| Crystal | Space group | System | Method | Result |
|---|---|---|---|---|
| Y6IrO12 | No. 148 | +4.5% uniaxial strain along [0001] | r2SCANh | largest single-site spin moment (m_max) 1.738 μB |
| NaLiNb2S4 | P-3m1 | - | r2SCAN+D3(BJ) | enthalpy of formation -1.57 eV atom⁻¹ |
| Sr3MgZr4O12 | No. 111 | - | DFT-HSE06 | enthalpy of formation -3.31 eV atom⁻¹ |
| W2VSnS8 | No. 44 | -0.75% biaxial strain in the (010) plane | PBEsol+DMFT | maximum long-time d-shell magnetic moment in the paramagnetic phase 0.957 μB; maximum instantaneous local moment of a d shell 1.940 μB; mass enhancement factor 2.077 |